Simulation summary

transition-state theory with Eckart tunneling on PBE0-D3(BJ)//ωB97X-D3(BJ) predicts that the ligand-exchange pathway from IrF6 + Zn(C2H5)2 to Ir(C2H5)F5 + Zn(C2H5)F in the gas phase (remark: not checked against measurements; in ωB97M-V at 300 °C it's limited by collisions, so only an upper bound; one step's saddle wasn't found in DFT; overstated, as the saddle lies below the reactants; the pair may be trapped as a complex; strong spin-orbit coupling is left out) has a log10 k at 100 °C (high-pressure limit, k in cm³ molecule⁻¹ s⁻¹) of -9.6, a log10 k at 200 °C (high-pressure limit, k in cm³ molecule⁻¹ s⁻¹) of -9.6, a log10 k at 300 °C (high-pressure limit, k in cm³ molecule⁻¹ s⁻¹) of -9.5 and a log10 k at 400 °C (high-pressure limit, k in cm³ molecule⁻¹ s⁻¹) of -9.5.

r2SCAN+rVV10 predicts that the band of the O-H stretch of OH bonded to two Zr (one mode per cell) at the reacting site before the step O-H* + SiMe3(NMe2) → O-SiMe3* + HNMe2 on hydroxylated (-111)-oriented monoclinic ZrO2 surface with 4.5 × 10¹⁴ bridging OH/cm² (simulation cell of 1.3 nm²) (remark: not checked against measurements) has an out-of-plane IR intensity per cell of 9.3 km/mol.